Simulation summary

La6ZnSi2 (space group Immm) / r2SCAN / La-5d N(E_F) per eV per La atom 0.87 / La-4f N(E_F) per eV per La atom 0.080 / Zn-3d N(E_F) per eV per Zn atom 0.015 / Si-3p N(E_F) per eV per Si atom 0.21
Ca2Zn2Si3 (space group Cmcm) / r2SCAN / absorption cross section per particle volume (C_abs/V) for a small sphere immersed in water, 400 to 700 nm 11 μm²/μm³ / absorption cross section per particle volume (C_abs/V) for a small sphere immersed in water, 700 to 1350 nm 5.3 μm²/μm³
Sc3BiAsO (space group P21/m) / r2SCAN / reflectance at 450 nm 39 % / reflectance at 550 nm 39 % / reflectance at 633 nm 37 % / reflectance at 650 nm 37 %
MnCrGeF6 (space group Cc) / r2SCAN+U / Curie–Weiss temperature -10 K
Ca5YIn6 (space group Immm) / r2SCAN / CIE L* 82 / CIELAB a* 2 / b* (CIELAB color) -2 / chroma C* 3
Ac2FeSnO6 (space group P21/c), tin-119 Mössbauer spectra / r2SCAN / Sn isomer shift δ (vs. CaSnO3 or SnO2) 0.22 mm/s / ΔE_Q(Sn) -0.24 mm/s / main component V_zz of the EFG tensor at Sn 2.82 ×10²¹ V/m² / η_Q(Sn) 0.50
MgGaAlTe4 (space group I-4) / r2SCAN+rVV10 / average net Bader charge per Mg atom 1.59 e / average net Bader charge per Ga atom 0.71 e / average net Bader charge per Al atom 1.98 e / average net Bader charge per Te atom -1.07 e
Zr2NiAs2 (space group P63/mmc) / r2SCAN (remark: metallic, and in good metals electrons carry most of the heat) / carrier thermal conductivity at 300 K according to the Wiedemann–Franz law 18 W/(m·K) / ratio of bulk to shear moduli (K/G) 2.00 / longitudinal speed of sound 5.75 km/s / v_t 3.15 km/s / mean sound velocity v_m 3.51 km/s / Debye temp. 402 K / κ_L,min 0.99 W/(m·K)